compound & system & theory & remark & shortest bond from adsorbate Cl to surface Ru [angstrom] \\
\hline
SiMe2Cl2 adsorbed on Ru(0001), with a quarter layer of O in hcp hollows (2×2) & coverage 0.99 per nm², intact & rev-vdW-DF2 & at best metastable, as a reacted form is lower in r2SCAN+rVV10 & 2.57 \\